4H-silicon carbide in P63mc, Nb_Si, 4H polytype, charge 0, spin 1/2, on the quasi-cubic site of Si, about C1 symmetry, nucleus: Si with 4 C at 1.86 to 1.89 Å, 3.21 Å from the atom with the most spin by HSE06 (remark: not fully relaxed) → local spin population from Voronoi analysis 0.019 electrons, net s-electron spin within the atom's projector augmented-wave sphere 0.006 electrons, p-orbital spin population in the atom's PAW sphere 0.006 electrons, integrated d spin density inside the atomic PAW sphere 0.002 electrons
GaP (gallium phosphide), Te_P–V_Ga pair, charge -1, spin 1/2, about Cs symmetry, nucleus: Ga with 4 P at 2.33 to 2.39 Å, 5.88 Å from the atom with the most spin, mean of 2 alike by r2SCAN on HSE06 geometries → local spin population from Voronoi analysis 0.010 electrons
AlN (aluminum nitride), Zr_Al–V_N pair, charge +1, spin 1/2, about Cs symmetry, nucleus: Zr with 4 N at 2.04 to 2.79 Å, part of the defect and with the most spin by HSE06 → local spin population from Voronoi analysis 0.459 electrons, net s-electron spin within the atom's projector augmented-wave sphere 0.030 electrons, p-orbital spin population in the atom's PAW sphere 0.005 electrons, integrated d spin density inside the atomic PAW sphere 0.265 electrons, f-electron spin density integrated over the atomic PAW sphere 0.001 electrons
monoclinic hafnia in P21/c, W_Hf–Zr_Hf pair, charge +1, spin 1/2, about C1 symmetry, nucleus: W with 7 O at 1.91 to 2.21 Å, part of the defect and with the most spin by PBEsol on HSE06 geometries → local spin population from Voronoi analysis 0.694 electrons
rutile tin dioxide in P42/mnm, Bi_Sn, charge 0, spin 1/2, about D2h symmetry, nucleus: Sn with 6 O at 2.04 to 2.08 Å, 3.78 Å from the atom with the most spin, mean of 4 alike by HSE06 → local spin population from Voronoi analysis 0.003 electrons, net s-electron spin within the atom's projector augmented-wave sphere 0.003 electrons, p-orbital spin population in the atom's PAW sphere 0.001 electrons, integrated d spin density inside the atomic PAW sphere 0.001 electrons, f-electron spin density integrated over the atomic PAW sphere 0.001 electrons
theta-aluminum oxide, F_O–F_O pair, charge -1, spin 1/2, on the O site with 3 Al at a mean 1.83 Å and the O site with 3 Al at a mean 1.79 Å, about C1 symmetry, nucleus: Al with 2 O at 1.83 to 1.87 Å, 1 F at 1.98 Å and 1 Al at 2.46 Å, with the most spin by r2SCAN on HSE06 geometries → local spin population from Voronoi analysis 0.271 electrons
Si (silicon), Au_Si–Sb_Si pair, charge +1, spin 1/2, about Cs symmetry, nucleus: Si with 4 Si at 2.35 to 2.36 Å, 3.77 Å from the atom with the most spin, mean of 2 alike by HSE06 (remark: the ground state is unsure) → local spin population from Voronoi analysis 0.032 electrons, net s-electron spin within the atom's projector augmented-wave sphere 0.002 electrons, p-orbital spin population in the atom's PAW sphere 0.013 electrons, integrated d spin density inside the atomic PAW sphere 0.001 electrons
hafnon (hafnium silicate), Ti_Hf–V_O pair, charge +1, spin 1/2, about Cs symmetry, nucleus: Si with 4 O at 1.62 to 1.63 Å, 3.46 Å from the atom with the most spin by PBEsol on HSE06 geometries → local spin population from Voronoi analysis 0.002 electrons